Computed values

Ba9Bi3N2 (P-3m1)
functional: r2SCAN+rVV10
nearest neighbours (Ba–N): 2.57 Å
nearest neighbours (Ba–Bi): 3.87 Å

Zn2MnSbO6 (P1)
functional: HSE06
computed band gap: 2.90 eV